Calculated properties

We ran DFT (PBEsol) on VCo4Ga3 (space group Cmcm) and found that its average volume per atom is 11.5 Å³ per atom.
We ran r2SCAN meta-GGA on ZrTiSn2S8 (space group C2/m) and found that its average volume per atom is 22.9 Å³ per atom.
When TiRhCu2Ni2 (space group Imm2) is calculated with r2SCAN meta-GGA, the average volume per atom is 12.1 Å³ per atom.
When Mo3Mn5 (space group P4/mmm) is calculated with DFT-LDA, the average volume per atom is 12.2 Å³ per atom.